CsKRb2Mg4Sb4 in I4mm; vdW-DF3-opt1; formation energy: -0.65 eV atom⁻¹
NaBaBi in F-43m; vdW-DF-C09 (remark: without LO-TO splitting); highest Γ-point phonon frequency: 137 1/cm
KClF6 in R-3, +0.75% uniaxial strain along [11-20]; HISS; calculated E_g (direct): 4.932 eV
LaZn4 in I4/mmm; PBEsol; density of electronic states g(E) within roughly 0.2 eV on either side of the Fermi level: 0.335 states/eV per atom; direction-averaged ω_p: 4.932 eV; Drude ħω_p (ab-plane component): 4.567 eV; intraband plasma energy for polarisation parallel to the c axis: 5.591 eV; direction-averaged ρλ: 15.58 10⁻¹⁶ Ω m²; basal-plane resistivity scaling figure of merit (ρ_0λ): 18.14 10⁻¹⁶ Ω m²
LaPdGa2Si in Imm2; optB88-vdW; V/N: 19.6 Å³/atom
CsScGeBr6 in P312, at 4 GPa; r2SCAN; calculated band gap: 2.47 eV
Ti2NbZn in Cmmm; SevenNet-l3i5 (machine-learned potential); V/N: 16.8 Å³/atom
stannite-type Cu2ZnGeTe4; PET-OMat-S+D3(BJ) (machine-learned potential); V/N: 26.7 Å³/atom
TaRu3 in P63/mmc; PBEsol; formation energy: -0.17 eV atom⁻¹
HgMn3STe3 in Amm2, on the lattice of HgZn3STe3; r²SCAN+rVV10; density of electronic states g(E) within roughly 0.2 eV on either side of the Fermi level: 0.084 states/eV per atom; spin polarization near E_F: 26.74 %; largest atomic spin magnetic moment: 4.487 μ_B
Na2CdTiO4 in I-4; MS-PBEl; V/N: 15.5 Å³/atom
DyFe2O6 in P-31m; PBEsol; density: 6.357 g/cm3; mean distance to the closest neighbouring atom: 1.886 Å; a-axis lattice constant: 4.834 Å; lattice parameter c: 4.779 Å; average Fe-site bond length (6 nearest neighbors): 1.841 Å
KPS2 in P-3m1; LDA; CBM effective mass: 0.21 m_0
CsLuSTe in R3m; r2SCAN; CBM effective mass: 0.45 m_0
Y3PS2 in Immm; HSE06; density of electronic states g(E) within roughly 0.2 eV on either side of the Fermi level: 0.302 states/eV per atom; G_H: 63.05 GPa; E_VRH: 155.1 GPa; ν_VRH: 0.230; longitudinal wave velocity of the polycrystalline aggregate: 6.210 km s⁻¹; polycrystalline shear wave velocity: 3.678 km s⁻¹
NaCdIrH6 in F-43m; N12; calculated E_g (direct): 3.813 eV